First-principles data

formula; system; theory; remark; result
2×1 reconstruction of the Si0.5Ge0.5 (100) surface terminated with one hydrogen per dimerized atom; tetrakis(ethylmethylamido)hafnium adsorbed, 1.22 nm² supercell; transition-state theory on r2SCAN+rVV10; "not checked against measurements; crowded by its periodic images; one random arrangement of the alloy"; "activation energy for molecular desorption from the Arrhenius equation at 250 °C 0.75 eV; log₁₀ of the Arrhenius prefactor for desorption of the intact molecule, in s⁻¹, at 250 °C 19.4; log10[k_des,mol (s⁻¹)] at 150 °C 10.5; log10[k_des,mol (s⁻¹)] at 250 °C 12.2"
bare ruthenium(0001); "reaction TiBr4 → TiBr3* + Br* at a full inhibitor layer of (dimethylamino)trimethylsilane (bound by SiMe3(NMe2) → SiC5H14N* + ½ H2; 1.9 per nm²), less one molecule per cell,, 1.57 nm² supercell"; rev-vdW-DF2//r2SCAN+rVV10; "not checked against measurements; other bonds change too; the inhibitors move aside, over an unknown barrier"; reaction energy from the separated reactants to the adsorbed products -3.49 eV
amorphous Si3N4 with 4.3 NH2 and 4.3 NH per nm², carrying the product of CoCp(CO)2 → Co(C5H5)(CO)* + CO; reaction Co(C5H5)(CO)* + H2 → Co(C5H5)(CO)(H2) (which leaves the surface, with the co-reactant's H-H bond parted), 1.16 nm² cell; rev-vdW-DF2//r2SCAN+rVV10; "not checked against measurements; a lower path may exist; a spin crossing wasn't calculated; a structure isn't fully relaxed; its edge-sharing tetrahedra may be unusually reactive; its electronic state is in doubt; one patch of a glass that a learned potential made; the precursor's own reaction is doubtful; the slab has a lower form"; "ΔE‡ (from the adsorbed state) 1.14 eV; TS energy relative to separated reactants 1.04 eV"
amorphous SiO2 with 4.1 OH/nm²; "reaction O-H* + RuCpEt(CO)2 → O-Ru(C5H5)(CO)2* + C2H6 (RuCpEt(CO)2 = dicarbonyl(cyclopentadienyl)(ethyl)ruthenium) at a full inhibitor layer of bis(dimethylamino)dimethylsilane (bound by SiMe2(NMe2)2 + H* → SiC4H12N* + C2H7N; 2.1 per nm²), cell footprint 1.45 nm², gas pressure set to 10 Pa"; transition-state theory on rev-vdW-DF2//r2SCAN+rVV10; "not checked against measurements; a structure isn't fully relaxed; from a constrained structure, not a true saddle; one patch of a glass that a learned potential made; the final products' energy is unknown; the slab has a lower form; with estimated vibrations"; "log10 of the site-normalized net reaction rate in s⁻¹ at 150 °C, with competing channels neglected -37.1; log10 of the site-normalized net reaction rate in s⁻¹ at 250 °C, with competing channels neglected -30.2; log10 of the site-normalized net reaction rate in s⁻¹ at 350 °C, with competing channels neglected -25.6"
bare Cu(111); "reaction HfCl4 → HfCl3* + Cl* at a full inhibitor layer of 1-hexene (bound by BuCHCH2 → C6H11* + ½ H2; 2.7 per nm²), less one molecule per cell,, 1.48 nm² cell"; r2SCAN+rVV10; the inhibitors move aside, over an unknown barrier; "Bader charge on the reacting Hf atom in the transition state 2.17 e; Bader charge on the reacting Cl atom in the transition state -0.60 e"
amorphous HfO2 with 6.7 OH/nm²; "reaction O-[C4H12NSi]* + HfCp(OMe)3 → O-Hf(C5H5)(OMe)2* + [C4H12NSi]OMe (HfCp(OMe)3 = (cyclopentadienyl)trimethoxohafnium) at a full inhibitor layer of bis(dimethylamino)dimethylsilane (bound by SiMe2(NMe2)2 + H* → SiC4H12N* + C2H7N; 1.7 per nm²), cell footprint 1.19 nm², gas pressure set to 10 Pa"; transition-state theory on optB88-vdW//r2SCAN+rVV10; "not checked against measurements; a higher saddle may lie on the way; no saddle was found; one patch of a glass that a learned potential made; the products lie above the transition state; with estimated vibrations"; "log10 of the site-normalized net reaction rate in s⁻¹ at 150 °C, with competing channels neglected -4.3; log10 of the site-normalized net reaction rate in s⁻¹ at 250 °C, with competing channels neglected -4.6; log10 of the site-normalized net reaction rate in s⁻¹ at 350 °C, with competing channels neglected -4.8"
hydroxylated (0001) surface of hexagonal La2O3 with 10.0 OH groups per nm²; reaction O-H* + Ru(tmm)(CO)3 → O-Ru(CO)3(tmm·H)* (Ru(tmm)(CO)3 = tricarbonyl(trimethylenemethane)ruthenium), 1.20 nm² supercell; r2SCAN+rVV10; "the slab has a lower form; the surface has many forms, and lower ones may exist"; "newly formed H-C bond length in the product 1.09 angstrom; newly formed Ru-O bond length in the product 2.04 angstrom"
bare TiN(100); "GaCl3 adsorbed on a full inhibitor layer of butanethiol (bound by BuSH → C4H9S* + ½ H2; 5.6 per nm²), less one molecule per cell,, 1.78 nm² cell"; optB88-vdW//r2SCAN+rVV10; "not checked against measurements; the reference layer relaxed to a lower form"; adsorption energy for molecular (undissociated) adsorption, negative if favorable -0.60 eV
amorphous Al2O3 with 7.2 OH/nm²; "MoO2Cl2 adsorbed on a full inhibitor layer of pinacolborane (bound by HBpin + H* → BC6H12O2* + H2; 2.7 per nm²), less one molecule per cell,, cell footprint 1.11 nm², gas pressure set to 10 Pa"; transition-state theory on optB88-vdW//r2SCAN+rVV10; "not checked against measurements; one patch of a glass that a learned potential made; the slab has a lower form; with estimated vibrations"; log10 of the equilibrium fractional coverage by the intact molecule at 400 °C, ignoring reactions -3.9
W(110) with a (2×1) array of threefold-coordinated O adatoms at a coverage of 0.5 ML; "reaction Ru(EtCp)2 → C14H17Ru* + H* (by C-H scission, on the surface's metal atoms; Ru(EtCp)2 = bis(ethylcyclopentadienyl)ruthenium) at a full inhibitor layer of aniline (bound by aniline → C6H6N* + ½ H2; 3.5 per nm²), 1.70 nm² supercell"; r2SCAN+rVV10; "not checked against measurements; an unconfirmed saddle; the inhibitors move aside, over an unknown barrier"; "TS energy relative to separated reactants 1.88 eV; ΔE‡ (from the adsorbed state) 2.45 eV; ΔE‡ shift of the TS level by the inhibitor (inhibited − uninhibited, best site on each) 2.37 eV"
wz-CoO(0001) with 5.7 bridging OH nm⁻², as a model of the native oxide on cobalt; "reaction C4H9O3P* + H* + H2O → BuPO3H2 + OH* at a full inhibitor layer of butylphosphonic acid (bound by BuPO3H2 → PC4H10O3* + H*; 2.8 per nm²), 1.40 nm² supercell"; HSE06-D3(BJ)//r2SCAN+rVV10; "r2SCAN+rVV10 missed its lab check on layers' densities and losses; a higher saddle may lie on the way; an unconfirmed saddle; includes a rearrangement of the surface"; ΔE‡ (from the adsorbed state) 1.22 eV
amorphous Si2N2O (1.7 NH2/nm², 3.4 OH/nm², 3.4 NH/nm²); reaction O-H* + RuCp2 → O-Ru(C5H5)* + CpH (RuCp2 = bis(cyclopentadienyl)ruthenium), cell footprint 1.18 nm², gas pressure set to 10 Pa; transition-state theory on r2SCAN+rVV10; "this method missed its lab check on sticking probabilities; its edge-sharing tetrahedra may be unusually reactive; one patch of a glass that a learned potential made; the product can fall back, so it assumes a further step that takes 1 s; the slab has a lower form"; "log10 of the site-normalized net reaction rate in s⁻¹ at 150 °C, with competing channels neglected -21.5; log10 of the site-normalized net reaction rate in s⁻¹ at 250 °C, with competing channels neglected -16.8; log10 of the site-normalized net reaction rate in s⁻¹ at 350 °C, with competing channels neglected -13.3; log10 of the site-normalized net reaction rate in s⁻¹ at 450 °C, with competing channels neglected -10.9"
bare Rh(111); reaction MoOCl4 → MoOCl3* + Cl*, 0.99 nm² cell, gas at 10 Pa; transition-state theory on r2SCAN+rVV10; "this method missed its lab check on sticking probabilities; a lower, reacted state exists; an upper limit; no saddle was found; r2SCAN+rVV10's magnetism here may be an artefact"; "log10 of the site-normalized net reaction rate in s⁻¹ at 150 °C, with competing channels neglected 4.2; log10 of the site-normalized net reaction rate in s⁻¹ at 250 °C, with competing channels neglected 4.2; log10 of the site-normalized net reaction rate in s⁻¹ at 350 °C, with competing channels neglected 4.1; log10 of the site-normalized net reaction rate in s⁻¹ at 450 °C, with competing channels neglected 4.1"
amorphous TiO2 with 4.1 OH per nm², carrying the product of O-H* + Ru(cymene)(chd) → O-Ru(cymene)(chd·H)*; H2 adsorbed, 1.46 nm² cell; transition-state theory on optB88-vdW//r2SCAN+rVV10; "not checked against measurements; one patch of a glass that a learned potential made"; "log10[k_des,mol (s⁻¹)] at 150 °C 12.8; log10[k_des,mol (s⁻¹)] at 250 °C 12.8; log10[k_des,mol (s⁻¹)] at 350 °C 12.9; log10[k_des,mol (s⁻¹)] at 450 °C 12.8"
bare Mo(110); "reaction MoO2Cl2 → MoO2Cl* + Cl* at a full inhibitor layer of butyltrihydroxysilane (bound by Si(nBu)(OH)3 → SiC4H11O3* + ½ H2; 5.2 per nm²), 1.54 nm² cell"; rev-vdW-DF2//r2SCAN+rVV10; "not checked against measurements; the inhibitors move aside, over an unknown barrier; the reference layer relaxed to a lower form; the top may be a constrained point on the way into the layer"; TS energy relative to separated reactants 1.69 eV
distorted bare cubic TaN(100) surface; "reaction HfCp(OMe)3 → C8H13HfO3* + H* (by C-H scission, with the H going to the surface's N; HfCp(OMe)3 = (cyclopentadienyl)trimethoxohafnium), cell footprint 1.54 nm², gas pressure set to 10 Pa"; transition-state theory on optB88-vdW//r2SCAN+rVV10; "r2SCAN+rVV10 missed its lab check on sticking probabilities; its electronic state is in doubt; the ideal slab's distortion is peculiar to this cell"; common logarithm of the forward reaction rate coefficient (per second, from the adsorbed state) at 250 °C 0.2